First-principles data

compound  space group  functional  electron effective mass [m_e]
C18H12Dy2O14  #2  r2SCAN+rVV10  3.70
Ac2 As6 Ba3 U1  #12  r2SCAN+rVV10  29.00
I2 Pb1 Y2  #164  r2SCAN+rVV10  0.34
C9H13NO6S  P21  r2SCAN+rVV10  19.00
SrGeO3 (strontium metagermanate)  #15  r2SCAN  0.43
C22H18  #2  r2SCAN+rVV10  2.30
Ca3(PO4)2 (tricalcium orthophosphate)  #14  r2SCAN  0.61
Ba1 In1 Na1 Se3  #63  r2SCAN+rVV10  0.31
Ag1 Al1 Cd1 Te3  #8  r2SCAN+rVV10  0.14
orthorhombic molybdenum(VI) fluoride  -  r2SCAN+rVV10  16.00
Cr1 Mn2 O4  #2  r2SCAN+U  2.30
MgCrO3  P-1  r2SCAN+U  4.30
Ba1 Cs2 O6 Se2  #166  r2SCAN  1.70
Cs1 K1 Li2 Se2  #99  r2SCAN+rVV10  0.33
Mn1 O8 Os2  #2  r2SCAN+rVV10  1.30
Cl1 H2 O2 Sm1  #62  r2SCAN  1.10
Ag3TaSe2S2  Cmm2  r2SCAN+rVV10  0.72
Au1 Mg1 O2  #2  r2SCAN  0.59
Cs2SiO2(OH)2  P-1  r2SCAN  0.45
Am2 Be1 O7 Si2  #113  r2SCAN  0.54
SrEr2O4  Pnma  r2SCAN  0.74
Mn1 O8 P2 Sr1  #2  r2SCAN+U  20.00
Cd1 Cl6 In1 Y1  #163  r2SCAN+rVV10  0.77
Ac2 Ca1 O6 Rh1  #14  r2SCAN  4.20